First-principles data

r2SCAN+rVV10 predicts that polar orthorhombic (Pca21) Hf0.5Zr0.5O2 with Mg on 6.25% of the cation sites and Ta on 12.5% of the cation sites (stress-free, one quasi-random Hf13Zr13Ta4Mg2O64 cell) has an effective coordination number of Ta of 6.5, a mean bond length of Ta of 2.041 Å, an effective coordination number of Hf of 6.7, a mean bond length of Hf of 2.127 Å, an effective coordination number of Zr of 6.6 and a mean bond length of Zr of 2.137 Å.